formula, case, functional, mean internal parameter u
wurtzite AlN with Dy on 25% of the cation sites, "stress-free, one quasi-random Al36Dy12N48 cell", r²SCAN+rVV10, 0.3887
lutetium-doped wurtzite GaN (33.3% of cation sites), "(0001)-oriented film at -2% biaxial strain, single Ga32Lu16N48 special quasirandom structure", r²SCAN+rVV10, 0.3784